Simulation summary

Within r²SCAN+U, the (010) face of Ca2CoSbO6 (P2_1/c, no. 14) (outermost layer 2 O, subsurface Ca) is found to have a site-projected magnetic moment of the outermost Co atoms of 2.70 μB. Within r²SCAN, the (111) surface of Tb2CuGe4O12 (P-1) (ending in GeO over O) (remark: 4f moments left out) is found to have a site-projected magnetic moment of the outermost Cu atoms of 0.66 μB. The (110) face of columbite-type nickel metavanadate (Pbcn, no. 60) (outermost layer O, subsurface O and NiV) was studied in r²SCAN+U, where its site-projected magnetic moment of the outermost Ni atoms equals 1.63 μB. Within r²SCAN+U, the (0001) surface of MnSnF6 (R-3) (ending in half a plane of Mn over 3 F) is found to have a site-projected magnetic moment of the outermost Mn atoms of 4.17 μB. The (10-1) surface of PdAu2F8 (P21/c) (ending in F over AuF2 (out of AuF3), F (out of AuF3) and Pd) was studied in r²SCAN, where its site-projected magnetic moment of the outermost Pd atoms equals 0.00 μB. The (010) face of UOsB4 (Cmmm, no. 65) (outermost layer U, subsurface 2 B) was studied in r²SCAN, where its site-projected magnetic moment of the outermost U atoms equals 1.89 μB. Within r²SCAN, the (101) surface of SrFe2P2 (I4/mmm) (ending in half a plane of Sr over Fe) is found to have a site-projected magnetic moment of the outermost Fe atoms of 2.51 μB. Within r²SCAN, the (110) face of trimanganese silicide (Fm-3m, no. 225) (outermost layer Mn3Si, subsurface Mn3Si) is found to have a site-projected magnetic moment of the outermost Mn atoms of 3.31 μB. Within r²SCAN, the (101) face of Ca2NiN2 (I4/mmm, no. 139) (outermost layer Ca, subsurface N) is found to have a site-projected magnetic moment of the outermost Ni atoms of 1.06 μB. Within r²SCAN, the (10-1) face of ZrNbCo2 (P2_1/m, no. 11) (outermost layer Co, subsurface Zr) is found to have a site-projected magnetic moment of the outermost Co atoms of 1.43 μB. Within r²SCAN+U, the (10-12) face of SrMgCoF6 (P-31c, no. 163) (outermost layer 2 F, subsurface 2 F and MgCo) is found to have a site-projected magnetic moment of the outermost Co atoms of 2.57 μB. Within r²SCAN+U, the (100) face of chromium(II) chloride (Pnnm, no. 58) (outermost layer Cl, subsurface Cr) is found to have a site-projected magnetic moment of the outermost Cr atoms of 3.41 μB. Within r²SCAN, the (10-11) surface of CrAs (P63/mmc) (ending in half a plane of Cr over As) is found to have a site-projected magnetic moment of the outermost Cr atoms of 3.40 μB. Within r²SCAN, the (110) surface of ScTi2 (Cmcm) (ending in Ti over Sc) is found to have a site-projected magnetic moment of the outermost Ti atoms of 1.05 μB. The (100) face of GdAl (Pbcm, no. 57) (outermost layer Gd, subsurface Al) was studied in r²SCAN, where its site-projected magnetic moment of the outermost Gd atoms equals 7.64 μB. Within r²SCAN+U, the (001) face of NiMnSc2O6 (P2_1/c, no. 14) (outermost layer a half-occupied layer of Sc2O2, subsurface O) is found to have a site-projected magnetic moment of the outermost Mn atoms of 2.60 μB and a site-projected magnetic moment of the outermost Ni atoms of 1.59 μB. Within r²SCAN+U, the (100) face of BiMnVO5 (P-1, no. 2) (outermost layer BiO, subsurface O) is found to have a site-projected magnetic moment of the outermost Mn atoms of 4.10 μB. The (011) face of BaCu2Ge2O7 (Pnma, no. 62) (outermost layer a half-occupied layer of O, subsurface a half-occupied layer of O and Ge) was studied in r²SCAN, where its site-projected magnetic moment of the outermost Cu atoms equals 0.57 μB. Within r²SCAN, the (120) face of NbFeGe (Amm2, no. 38) (outermost layer a half-occupied layer of Fe, subsurface Nb) is found to have a site-projected magnetic moment of the outermost Fe atoms of 2.76 μB. The (010) face of Nb3VO8 (Cm, no. 8) (outermost layer Nb3VO8, subsurface Nb3VO8) was studied in r²SCAN, where its site-projected magnetic moment of the outermost V atoms equals 1.93 μB. Within r²SCAN, the (001) surface of LiEu2IrO6 (P21/c) (ending in half a plane of Eu2O2 over 2 O, LiIr, 2 O, Eu2O2 and 2 O) is found to have a site-projected magnetic moment of the outermost Eu atoms of 6.22 μB and a site-projected magnetic moment of the outermost Ir atoms of 0.98 μB. The (010) face of perovskite SrOsO3 (Pnma, no. 62) (outermost layer a half-occupied layer of Os, subsurface O) was studied in r²SCAN, where its site-projected magnetic moment of the outermost Os atoms equals 0.01 μB. The (100) face of GdReB4 (Pbam, no. 55) (outermost layer B (out of GdReB2), subsurface B, GdReB (out of GdReB2) and B) was studied in r²SCAN, where its site-projected magnetic moment of the outermost Gd atoms equals 6.98 μB. The (010) face of Cs2RbFe(CN)6 (P2_1/c, no. 14) (outermost layer N (out of CN2), subsurface CN (out of CN2), C, Cs, N, C, RbFe, C, N, Cs, C, CN2, CN2 and C) was studied in r²SCAN, where its site-projected magnetic moment of the outermost Fe atoms equals 0.87 μB.